r²SCAN+rVV10 predicts that W3MoO12 [P4] (remark: doubtful) has a hole effective mass (harmonic mean over directions) of 1.604 m0.
LDA gives SiCN2H5BrCl2 [Pmm2] (at 1.5 GPa) a hole effective mass (harmonic mean over directions) of 0.171 m0.
PBEsol predicts that K<sub>2</sub>SbNbO<sub>6</sub> [Pmm2] (-3% biaxial strain in the (100) plane, other dimensions held) (remark: doubtful) has a hole effective mass (harmonic mean over directions) of 1.121 m0 and an energy relative to the unstrained structure of 32.41 meV/atom.
r2SCAN gives ordered Hf<sub>0.25</sub>Zr<sub>0.75</sub>O<sub>2</sub> [I-42m] (remark: doubtful) a hole effective mass (harmonic mean over directions) of 1.299 m0.